uncovered InP (110) crystal face, etch step HF(g) → F (on 1 In) + H (on 1 P) (HF splitting its H-F bond, starting over In and P), 1.47 nm² cell by r²SCAN+rVV10 => F-H distance at the transition state (a bond that the reaction breaks) 1.33 Å, lower bound on the transition state's imaginary frequency 752 cm-1
bare Ni(111), etch step HF(g) → F (on 3 Ni) + H (on 3 Ni) (HF breaking its H-F bond), 0.83 nm² cell by r²SCAN+rVV10 => F-H distance at the transition state (a bond that the reaction breaks) 1.34 Å, lower bound on the transition state's imaginary frequency 998 cm-1